Simulation summary

Formula  Symmetry  System  Method  Remark  Result
silicon carbodiimide nitride  #41  silicon-site erbium (Er_Si)  r2SCAN  -  minimum Er–N interatomic distance in charge state +3 2.29 Å; off-center displacement of Er (charge state +3) 2.02 Å; minimum Er–N interatomic distance in charge state 0 2.13 Å; off-center displacement of Er (charge state 0) 0.54 Å; minimum Er–N interatomic distance in charge state -1 2.16 Å; off-center displacement of Er (charge state -1) 0.57 Å
anosovite-type tritantalum pentanitride  -  tantalum-site erbium (Er_Ta), Wyckoff position 4c, coordinated by 6 N at an average distance of 2.08 Å  HSE06  this charge state isn't settled  minimum Er–N interatomic distance in charge state -2 2.20 Å; off-center displacement of Er (charge state -2) 0.00 Å